Computed values

Within LDA, Cs2AgCoI2Cl4 in C2/m (remark: doubtful: it includes the strain energy of another functional's geometry) is found to have a Cs$_2$AgCoCl$_6$–Cs$_2$AgCoI$_6$ mixing energy (P$\bar{3}$m1 endmembers as reference) of 2.164 meV/atom. Within r²SCAN, Cs$_2$AgCoI$_4$Cl$_2$ in C2/m is found to have a Cs$_2$AgCoCl$_6$–Cs$_2$AgCoI$_6$ mixing energy (P$\bar{3}$m1 endmembers as reference) of 2.294 meV/atom. Within r²SCAN, Cs$_2$AgCoI$_5$Cl in Cm is found to have a Cs$_2$AgCoCl$_6$–Cs$_2$AgCoI$_6$ mixing energy (P$\bar{3}$m1 endmembers as reference) of 4.892 meV/atom.